First-principles data

adsorbate-free Cu(111), surface Cu atom (bonded to 9 Cu, and to B and Cl of the adsorbate; 0.1 Å above the adsorbate-free surface's top heavy atom) beside the adsorbed product of the step BCl3 → BCl2* + Cl*, coverage 1.14 per nm² by r2SCAN ΔSCF on r2SCAN+rVV10 geometries (remark: its lab check passed, but had no case like this; the product may have lower forms) => core-level Cu 2p3/2 binding energy (from the Fermi level, calibrated to one measured line) 932.69 eV, core-level Cu 2p3/2 binding-energy shift (relative to the substrate's own line) -0.11 eV, initial-state part of the Cu 2p3/2 shift (relative to the substrate's own line) -0.14 eV, final-state (screening) part of the Cu 2p3/2 shift (relative to the substrate's own line) 0.03 eV